{"compound": "bare m-HfO2(001) surface", "system": "surface O atom (bonded to 2 Hf, and to Zn of the adsorbate; level with the adsorbate-free surface's top heavy atom; one of 2 alike) beside intact adsorbed ZnEt2, at a coverage of 0.95/nm²", "method": "r2SCAN+rVV10", "remark": "the surface is metastable, as it has a lower form", "d_min(O–Hf) [Å]": 2.01, "distance from O to its farthest bonded Hf neighbor [Å]": 2.12, "O–Zn(ads) bond length [Å]": 2.05}